DFT results

pristine ruthenium (0001) substrate, C atom (in C14H18Ru; bonded to H, 2 C and Ru; one of 4 alike) of reacted Ru(EtCp)2 (rearranged), at a coverage of 0.99/nm² by r²SCAN ΔSCF on r²SCAN+rVV10 geometries (remark: its lab check passed, but had no case like this; other products may be lower) -> C 1s binding energy (referenced to the Fermi level, calibrated to one measured line) 284.47 eV
cubic rocksalt (B1) ZnO with 4.17% cobalt substitution on the cation sublattice, relaxed lattice parameters and positions (zero stress), one Zn₄₆Co₂O₄₈ SQS, no configurational averaging by r²SCAN+rVV10 -> volume per cation 19.23 Å³, net spin magnetization per simulation cell (FM initial moments) 6 μB
bare wurtzite ZnO(101̄0) surface, C atom (in C4H12NSi; bonded to 3 H and C; one of 2 alike) of the adsorbed product of the step SiH2(NEt2)2 → SiH2(NEt2)* + NEt2*, at a coverage of 0.75/nm² by PBEsol ΔSCF on r²SCAN+rVV10 geometries (remark: its lab check passed, but had no case like this; the product may have lower forms) -> C 1s BE (vs. E_vac of the adsorbate-free surface, one-point calibration to experiment) 290.29 eV
substitutional Ru on the B site (Ru_B) in freestanding monolayer h-BN by r²SCAN+rVV10 -> favoured charge state q for EF in the middle of the gap 0.00 e
MgZnO₂ (Pmc21) with 12.5% of the Zn sites occupied by Ce (2.6×10²¹ cm⁻³), non-SOC calculation, ordered alloy host at its undoped r2SCAN lattice constants, periodic neutral impurity array by TASK on r²SCAN geometries (remark: not checked against measurements; its carriers are neither clearly free nor bound) -> mean energy of the second-lowest majority-spin Ce f level in the conduction band (above the valence band edge) 5.89 eV, bottom of the second-lowest majority-spin Ce f level in the conduction band (above the valence band edge) 5.49 eV, top of the second-lowest majority-spin Ce f level in the conduction band (above the valence band edge) 7.17 eV, filling of the second-lowest majority-spin Ce f level in the conduction band 0.0 %, share on Ce of the second-lowest majority-spin Ce f level in the conduction band 90 %
α-cristobalite SiO2(101) with 4.9 single silanols per nm², surface O atom (bonded to 2 Si, and to Sr of the adsorbate; 1.8 Å below the adsorbate-free surface's top heavy atom) beside reacted Sr(C5Me5)2 (split into C10H15Sr (on O) and C10H16 (with H from the slab, with no bond to the surface)), coverage 0.61 per nm² by r²SCAN ΔSCF on r²SCAN+rVV10 geometries (remark: its lab check passed, but had no case like this; other products may be lower) -> O 1s BE (vs. E_vac of the adsorbate-free surface, one-point calibration to experiment) 538.43 eV, O 1s CLS relative to the substrate component 0.45 eV, initial-state term of ΔEB(O 1s) relative to the substrate line 0.59 eV, screening component of the substrate-referenced oxygen 1s binding-energy shift -0.14 eV
fluorinated m-HfO₂(001) with 7.6 bridging F/nm², surface Hf atom (bonded to 4 O, 2 F and H; 1.1 Å below the adsorbate-free surface's top heavy atom) beside intact adsorbed SiH4, at a coverage of 0.95/nm² by r²SCAN ΔSCF on r²SCAN+rVV10 geometries (remark: its lab check passed, but had no case like this; one of several forms of this termination; the surface is metastable, as it has a lower form; its calibration, in a metal, may not carry over; less sure for a transition metal in a compound) -> Hf 4f7/2 BE (vs. E_vac of the adsorbate-free surface, one-point calibration to experiment) 22.70 eV
MoF₆(ads) on freestanding ML-WS₂, molecular adsorbate, areal density 0.72 nm⁻² by HSE06-D3//r²SCAN+rVV10 (remark: not checked against measurements; the gap nearly closes, so it's sensitive to the cell and method) -> adsorption energy, defined as E(adsorbate/surface) − E(surface) − E(free adsorbate) -0.46 eV
In₀.₅Ga₀.₅As (110) surface, no adsorbates, etch step (*As)2(*Br)2InBr → the surface without it + InBr3(g) (InBr3 leaving; once the site has reacted with 3 Br2), A = 1.46 nm² per surface cell by r²SCAN+rVV10 (remark: not checked against measurements; the alloy is an ordered stand-in) -> energy of reaction with the products at infinite separation 1.53 eV
I migration from adsorbed ZrI₄ to adsorbed Al(CH₃CH(CH₂)CH₃)2 to give Al(CH₃CH(CH₂)CH₃)2I* + ZrI₃* on Al-terminated D023-ZrAl₃(110) by r²SCAN+rVV10//rev-vdW-DF2 (remark: the same calculation in rev-vdW-DF2 missed its lab check; close to its periodic image, so may depend on the cell's size) -> reaction barrier referenced to the separately adsorbed reactants 0.71 eV
SnSSe (Se-Sn-S upward) on HfSe₂, AbC BaC stacked heterobilayer, site letters run upward, cations lowercase and anions uppercase, layers constrained to equal in-plane lattice constants by LDA (remark: not checked against measurements) -> absolute VBM position (referenced to the vacuum above) -5.962 eV, E_CBM − E_vac (top side) -5.749 eV
cleavage of the Ti–O bond by aqueous F⁻ in the Ti(OH)F₂-OTi(OH)₃ cluster model of TiO₂, 1 M etchant, 3 more waters treated explicitly, bond from the metal to the incoming group forms first by ωB97M-V/SMD//B3LYP-D4 (remark: this method missed its lab check; includes the metal's uptake of water; the metal may hold too few waters; forms with a further bridge, which can be much lower, were left out) -> ΔG of the reactant complex vs. separated reactants (25 °C) -22.4 kJ/mol, Gibbs energy of activation for TS1 measured from the separated reactants (Ti-F formation and H transfer, 25 °C) 4.0 kJ/mol, relative Gibbs energy of intermediate 1 (bond intact, new group other than H2O on the metal center, 25 °C, separated reactants = 0) -45.7 kJ/mol, Gibbs free energy of the second transition state (H transfer) relative to the separated reactants at 25 °C -4.5 kJ/mol, free energy of intermediate 2, with the bond unbroken and a new non-aqua ligand on the metal centre, relative to the isolated reactants at 25 °C -42.4 kJ/mol, ΔGPC relative to isolated reactants (T = 25 °C) -24.2 kJ/mol
tantalum hemicarbide (Ta₂C) (P3̄m1, No. 164), migration of the Re interstitial by PBEsol on r²SCAN geometries (remark: not checked against measurements) -> migration energy in the (001) plane 2.82 eV, upper bound on the migration barrier for three-dimensional diffusion 3.54 eV, highest saddle-point energy along the Re diffusion path relative to bulk Re 9.94 eV
the reaction SiH4* → SiH3* + H* on Si-terminated CoSi2(111) precovered with 1.3 iPr-amd per nm², 1.49 nm² cell, iPr-amd: N,N'-diisopropylacetamidinate by RPBE//rev-vdW-DF2 -> reverse Ea relative to isolated adsorbed products 1.78 eV, transition-state energy relative to the gas-phase reactant 1.48 eV
Cu substituting for Si at the Σ5 (210)[001] symmetric tilt grain boundary in fluorite NiSi₂, areal solute density 1/1.30 nm⁻² by RPBE (remark: not checked against measurements) -> energy change on moving the solute from a substitutional site in bulk NiSi₂ to the most stable segregation site -0.04 eV
gas-phase dissociative electron attachment e⁻ + CoCp(CO)(NCMe) → CoCp(CO)⁻ + MeCN, NCMe: acetonitrile by B2GP-PLYP-D3(BJ)//ωB97X-D3(BJ) (remark: not checked against measurements; the double hybrid and the other functionals disagree; a ground state's spin is unsure) -> thermodynamic energy threshold E_thr at 0 K 0.91 eV
vanadium aluminum carbide (V₂AlC) (P6₃/mmc, No. 194), Na interstitial (Naᵢ) by RPBE on r²SCAN geometries (remark: not checked against measurements) -> Na defect formation energy (reference: elemental bulk Na) 6.11 eV
4H-silicon carbide, Cl–P complex (ClC–PC), 4H polytype, charge -1, spin 1/2, on the hexagonal site of C and the quasi-cubic site of C, about C1 symmetry, nucleus: C with 4 Si at 1.84 to 1.89 Å, 1.84 Å from the atom with the most spin by r²SCAN on HSE06 geometries (remark: probably depends on the cell's size; in a test radical the isotropic part was over 25% off the all-electron value) -> ¹³C isotropic hyperfine parameter a_iso 25.6 MHz, dipolar part of the ¹³C hyperfine interaction, (A∥ − A_iso)/2 2.00 MHz
rutile titanium dioxide, Pd on the Ti site (PdTi), charge -2, spin 1, about D2h symmetry, nucleus: Ti with 6 O at 1.86 to 2.01 Å, 2.93 Å from the atom with the most spin, mean of 2 alike by DD-PBE0 on HSE06 geometries -> spin density integrated over the atom's Voronoi cell 0.000 electrons
H loss from cyclo[C(CF₃)CHC(CF₃)OSiHO]* to the surface, giving cyclo[C(CF₃)CHC(CF₃)OSiO]* + H*, on Cu(111) by RPBE//rev-vdW-DF2 (remark: the top lies below the separated reactants or products) -> forward activation barrier from the adsorbed reactant -0.19 eV
amorphous InGaZnO₄ with a low mass density of 5.53 g cm⁻³, In atom (neighbours O at 2.08, 2.16, 2.21, 2.25, 2.25 and 2.35 Å; nearest metal Ga at 3.09 Å; 4.0 Å from the defect) at an O vacancy with one H 2.1 Å away (charge 0; as H on metal; the missing O was bonded to 2 In and 1 Zn; the metals nearest to the vacant site are In at 2.1 Å, In at 2.1 Å, Zn at 2.4 Å, Zn at 3.6 Å and Zn at 3.6 Å) by r2SCAN (remark: a learned potential made the glass; the structure isn't a minimum in HSE06; it may ionize in a larger cell; this form is never the stable one in HSE06) -> spin-up minus spin-down s-electron count in the atomic PAW sphere 0.002 electrons, on-site p spin magnetisation within the PAW radius -0.001 electrons, spin-up minus spin-down d occupation in the atom's PAW sphere 0.000 electrons
amorphous In-Ga-Zn oxide (In:Ga:Zn = 3:2:1), O atom (bonded to 3 In and 1 Ga; 2.93 Å from the defect) at an O vacancy (charge 0; the missing O was bonded to 1 In and 2 Ga; nearest metals In at 1.7 Å, Ga at 1.8 Å, Ga at 2.6 Å, Ga at 3.1 Å and In at 3.8 Å) by r2SCAN (remark: not checked against measurements; a learned potential made the glass; with the core hole its sign may differ) -> initial-state ΔBE(O 1s) vs. the O mean in the defect-free film 0.43 eV, ΔEB(O 1s, initial state) with respect to the same site in the defect-free cell -0.15 eV
w-aluminum nitride, O–Si complex (ON–SiAl), charge -1, spin 1/2, about Cs symmetry, nucleus: Al with 4 N at 1.88 to 1.90 Å, 3.26 Å from the atom with the most spin, mean of 2 alike by PBEsol on HSE06 geometries (remark: the isotropic part lacks core polarization) -> ²⁷Al isotropic hyperfine coupling constant 27.5 MHz, ²⁷Al anisotropic hyperfine constant b (A∥ = a + 2b) 1.84 MHz
clean (100) facet of ZrN, ordered monolayer of the thiol C8H18S (R-SH → RS* + ½ H2, R = octyl), surface density 4.77 molecules per nm², 1 in each cell by r²SCAN+rVV10 on rev-vdW-DF2 geometries (remark: not checked against measurements) -> SAM formation energy per molecule vs the unfunctionalized surface and gas-phase precursor (negative if exothermic) -2.65 eV, bare-substrate work function 2.28 eV